We ran DFT (r2SCAN) on the As-C pair (AsSi–CO) in quartz (silicon(IV) oxide) (P3221, No. 154) (charge -1, atom: C with 1 O at 1.44 Å, 1 Si at 1.77 Å and 1 As at 1.79 Å, part of the defect) and found that its ground-state partial charge on carbon from Bader analysis is -0.90 e.